TiTe3 (titanium tritelluride) (space group #11) by rVV10 (remark: without LO-TO splitting) -> top optical phonon 237 cm⁻¹